compound, space group, system, functional, remark, result, measured
IrGe4, "P3121, trigonal", -3% biaxial strain parallel to (0001), HISS, -, density of electronic states g(E) within roughly 0.4 eV on either side of the Fermi level 0.172 states/eV per atom; total energy per atom referenced to zero strain 28.13 meV/atom; half-trace of the in-plane stress tensor (compression negative) -9.041 GPa, -
NbC, "Immm, orthorhombic", lattice parameters set to NbB values, r2SCAN, -, density of electronic states g(E) within roughly 0.4 eV on either side of the Fermi level 0.387 states/eV per atom; VRH shear modulus G 208.6 GPa; Hill Young's modulus EH 503.5 GPa; isotropic Poisson ratio (VRH) 0.207; longitudinal sound speed in the polycrystalline material 8.609 km s⁻¹; transverse sound velocity vt of the polycrystalline aggregate 5.234 km s⁻¹, "unstrained NbC (Fm-3m): Young's modulus = 580 GPa; unstrained NbC (cubic, Fm-3m): shear modulus = 200 GPa (293 K); unstrained NbC (fcc, Fm-3m): Poisson's ratio = 0.21"
Os2PO5, "I41/amd, tetragonal", "-3% [001] uniaxial strain, lateral dimensions fixed", PBEsol, -, density of electronic states g(E) within roughly 0.4 eV on either side of the Fermi level 0.115 states/eV per atom; axial stress under uniaxial loading (tensile positive) -7.041 GPa, -
V2SnO6, P-31m, spins ferromagnetic, PBEsol, -, density of electronic states g(E) within roughly 0.4 eV on either side of the Fermi level 0.497 states/eV per atom; DOS spin polarization near EF 61.60 %; largest atomic spin magnetic moment 0.680 Bohr magnetons, -
VCoGe, Pnma, "-2.4% biaxial strain in the (001) plane, other dimensions held", PBEsol, "doubtful: the average over energy may be far from the value at the Fermi level itself, and can even change the other way", density of electronic states g(E) within roughly 0.4 eV on either side of the Fermi level 0.856 states/eV per atom, -
Mg3HfTi2Ni6, "Cmmm, orthorhombic", -, PBEsol, -, density of electronic states g(E) within roughly 0.4 eV on either side of the Fermi level 0.703 states/eV per atom, -
RePt3S8, "C2/m, monoclinic", -, vdW-DF, -, density of electronic states g(E) within roughly 0.4 eV on either side of the Fermi level 0.357 states/eV per atom, -
WTa3Te8, "P-6m2, hexagonal", at 4 gigapascals, HSE06, -, density of electronic states g(E) within roughly 0.4 eV on either side of the Fermi level 0.431 states/eV per atom, -
RbFeI3, "P63/mmc, hexagonal", ↑↑↓↓ spin order, LDA (VWN), -, density of electronic states g(E) within roughly 0.4 eV on either side of the Fermi level 0.745 states/eV per atom; largest atomic spin magnetic moment 3.289 Bohr magnetons; ΔE vs. the FM-start solution -5.579 meV per Fe atom, -
Pd3NiAu2, "P4/mmm, tetragonal", without spin polarization, PBEsol, -, density of electronic states g(E) within roughly 0.4 eV on either side of the Fermi level 1.290 states/eV per atom; E − E(FM start) 106.3 meV per Ni atom, -
Ag4Co3IrTe8, "R-3m, rhombohedral", -3% biaxial (0001) strain at constant perpendicular cell length, r2SCAN, -, density of electronic states g(E) within roughly 0.4 eV on either side of the Fermi level 0.364 states/eV per atom; total energy per atom referenced to zero strain 19.74 meV/atom; half-trace of the in-plane stress tensor (compression negative) -4.228 GPa, -
Sc8Au6InGa, "C2/m, monoclinic", -, r2SCAN, -, density of electronic states g(E) within roughly 0.4 eV on either side of the Fermi level 0.709 states/eV per atom, -
Ti4CoNi3Si4, "Pm, monoclinic", -, TPSS, -, density of electronic states g(E) within roughly 0.4 eV on either side of the Fermi level 0.660 states/eV per atom, -
BaPdAgBiSb, Pma2, at 3 GPa, PBEsol, -, density of electronic states g(E) within roughly 0.4 eV on either side of the Fermi level 0.375 states/eV per atom, -
Ti4SnS6Se4, "P3m1, trigonal", at 0.5 gigapascals, r2SCAN+rVV10, -, density of electronic states g(E) within roughly 0.4 eV on either side of the Fermi level 0.229 states/eV per atom, -
Ba4Zn6TlSiSn8, "I-42m, tetragonal", -, r2SCAN, doubtful, density of electronic states g(E) within roughly 0.4 eV on either side of the Fermi level 0.246 states/eV per atom, -
Ga8NAs4Sb3, "R3m, rhombohedral", lattice parameters set to In8NAs4Sb3 values, PBEsol, -, density of electronic states g(E) within roughly 0.4 eV on either side of the Fermi level 0.180 states/eV per atom, -
Nb2Hf2S7Te, "Pm, monoclinic", -, r2SCAN, -, density of electronic states g(E) within roughly 0.4 eV on either side of the Fermi level 0.566 states/eV per atom, -
Ta2Ir5RuSi4, "I4/mmm, tetragonal", -, TM, -, density of electronic states g(E) within roughly 0.4 eV on either side of the Fermi level 0.447 states/eV per atom, -
CaPd4O8, "R-3m, rhombohedral", -, PBEsol, -, density of electronic states g(E) within roughly 0.4 eV on either side of the Fermi level 0.756 states/eV per atom, -
Hf2NbGeO8, "Cmmm, orthorhombic", -, r2SCAN, "doubtful: a missing or small moment may come from starting with too little spin, or none", density of electronic states g(E) within roughly 0.4 eV on either side of the Fermi level 0.144 states/eV per atom, -
Nb2Mo5W5, "P2/c, monoclinic", -0.5% biaxial strain parallel to (001), r2SCAN, -, density of electronic states g(E) within roughly 0.4 eV on either side of the Fermi level 0.456 states/eV per atom; total energy per atom referenced to zero strain 1.402 meV/atom; half-trace of the in-plane stress tensor (compression negative) -2.737 GPa, -
Mn3Co2Ni7, "Pmmm, orthorhombic", -2.25% axial strain in the [100] direction, PBEsol, -, density of electronic states g(E) within roughly 0.4 eV on either side of the Fermi level 1.302 states/eV per atom; DOS spin polarization near EF 19.51 %; largest atomic spin magnetic moment 2.799 Bohr magnetons; total energy per atom referenced to zero strain 2.669 meV/atom; axial stress under uniaxial loading (tensile positive) -3.589 GPa, -
Zr3Hf5Si8, Pm, on the lattice of Zr3Ti5Si8, mBEEF, -, density of electronic states g(E) within roughly 0.4 eV on either side of the Fermi level 0.241 states/eV per atom, -